Computed values

When CuAsS (space group Pmn21) is calculated with r2SCAN meta-GGA, the DOS within ~0.2 eV of EF is 0.332 states/eV per atom, the directionally averaged bare plasma frequency is 4.050 eV and the ρ × λ (directional average) is 18.46 10⁻¹⁶ Ω m².
We ran AM05 on Sb2OSeS (space group P1) and found that its electron band mass is 0.24 m_0.
When Ti6C3N2 (space group C2/m) is calculated with vdW-DF2, the computed electronic band gap is 0.0 eV.
When PbZn3Se2Te2 (space group Cm) is calculated with DFT (PBEsol), the atomic volume is 24 Å^3/atom.
As measured, unstrained BaMoO4 (scheelite, I41/a) has an optical gap of 4.5 eV (powder, ball-milled 5 h at 500 rpm, crystallite size 24 nm, UV-Vis absorption). When BaMoO4 (space group Cmcm) (in the SrMoO4 lattice) is calculated with evGW@r²SCAN, the computed electronic band gap is 6.9 eV.
We ran Hartree-Fock on CaSO2 (space group Aea2) and found that its maximum phonon frequency at Γ (simulation cell) is 973.0 cm^-1.
We ran PET-MAD-S 1.6 (machine-learned potential) on Sr2PtCuAs2 (space group P-6m2) (remark: without LO-TO splitting) and found that its highest Γ-point phonon frequency is 210 cm^-1.
We ran r²SCAN+D3(BJ)-ATM on HfZr3V4Ge4 (space group I4mm) and found that its ΔEf is -0.8 eV/atom.
We ran DFT (PBEsol) on GeSb (space group Fm-3m) (remark: doubtful) and found that its average band velocity magnitude at EF is 14.54 10⁵ m/s.
We ran SevenNet-0 (machine-learned potential) on Au2AgIn (space group I-4m2) and found that its B0 is 102 GPa.
When Sr2InO3H (space group I4mm) is calculated with DFT (PBEsol), the frequency of the lowest Γ-point optical mode (negative values denote imaginary frequencies) is -74.27 cm^-1, the mean high-frequency relative permittivity is 4.197, the n∞ (orientational average) is 2.049 and the extraordinary minus ordinary refractive index is 0.017.
We ran HSE06 hybrid DFT on Ag5Sn (space group R32) (+3.6% (10-10) biaxial strain) and found that its E_strain is 10.94 meV atom⁻¹ and its direction-averaged in-plane stress σip (positive for tension) is 3.414 GPa.
We ran r2SCAN meta-GGA on Sn6SiC (space group P3m1) (under biaxial strain of +1.5% in the (0001) plane, other dimensions fixed) and found that its mean nearest-neighbour (NN) spacing is 2.544 Å, its shortest C–neighbor distance in the first coordination shell is 2.193 Å and its longest center-to-vertex distance in the C coordination polyhedron is 2.193 Å.
We ran r2SCAN meta-GGA on CaTi2Ir2 (space group I4/mmm) (at 5 GPa) and found that its volumetric change is -3.354 %.
We ran HSE06 hybrid DFT on Mg6SSe2Te3 (space group Pm) (-1.2% (100) biaxial strain) and found that its computed electronic band gap is 2.8 eV.
We ran r2SCAN meta-GGA on MgGe2Zn2O5 (space group R3m) and found that its ΔEf is -1.4 eV/atom.
We ran HSE06 hybrid DFT on LaNi2Ge2 (space group I4/mmm) (remark: without LO-TO splitting) and found that its highest Γ-point phonon frequency is 233 cm^-1.
When SrSiP (space group P4/nmm) is calculated with r2SCAN meta-GGA, the atomic volume is 26 Å^3/atom.
We ran SOGGA11 on Ti2NbSn (space group P4/mmm) and found that its DOS within ~0.2 eV of EF is 0.775 states/eV per atom and its average band velocity magnitude at EF is 3.388 10⁵ m/s.
When Au3Ag2 (space group C2/m) (-1.2% (001) biaxial strain) is calculated with r2SCAN meta-GGA, the frequency of the lowest Γ-point optical mode (negative values denote imaginary frequencies) is 55.07 cm^-1.
When MgInGa4O8 (space group F-43m) is calculated with HSE06 hybrid DFT, the DOS within ~0.4 eV of EF is 0.082 states/eV per atom.
We ran DFT (PBEsol) on Zn2AlGa3O8 (space group R-3m) and found that its mean high-frequency relative permittivity is 4.047, its n∞ (orientational average) is 2.012 and its extraordinary minus ordinary refractive index is -0.022.
When AgAl3 (space group Pmmn) is calculated with OFR2, the DOS within ~0.2 eV of EF is 0.285 states/eV per atom.
We ran rev-vdW-DF2 on TiVMoCo (space group Imm2) and found that its DOS within ~0.4 eV of EF is 0.846 states/eV per atom.
When In3GaPSb3 (space group Pm) ([001]–[010] shear strain: +3%) is calculated with SOGGA (remark: without LO-TO splitting), the highest Γ-point phonon frequency is 289 cm^-1.
When InGa7Se6S2 (space group P3m1) is calculated with r²SCAN+D3(BJ), the atomic volume is 24 Å^3/atom.
When InGa2Te2Se (space group Cm) is calculated with PBEsol+D3(BJ), the computed lowest direct bandgap is 1.106 eV.
We ran DFT (PBEsol) on MgScPtRh (space group F-43m) and found that its computed electronic band gap is 0.0 eV.
When GeSi2 (space group P-3m1) (+3% (0001) biaxial strain) is calculated with SCAN+rVV10, the E_strain is 23.20 meV atom⁻¹ and the direction-averaged in-plane stress σip (positive for tension) is 5.887 GPa.
We ran r2SCAN meta-GGA on B2NP (space group I-42d) (remark: doubtful) and found that its electron band mass is 0.37 m_0.
When NiRhAl2 (space group P3m1) is calculated with SevenNet-l3i5 (machine-learned potential), the atomic volume is 14 Å^3/atom.
We ran DFT (PBEsol) on WAu2Ag (space group P4/mmm) and found that its atomic volume is 16 Å^3/atom.